DFT results

[r2SCAN+U shifted to the HSE06 gap] La2MgO6W (space group P-1): refractive index n at 46° from [010] (λ = 589 nm) = 2.25, refractive index at 589 nm in a direction 20° from the a axis = 2.31, refractive index n for 589 nm light polarised at 55° to the c axis = 2.34
[r2SCAN shifted to the HSE06 gap + spin-orbit coupling] BiCdIO2 (space group P21/m): nb(589 nm) = 2.40, refractive index at 589 nm in a direction 45° from the a axis = 2.44, refractive index n for 589 nm light polarised at 36° to the c axis = 2.54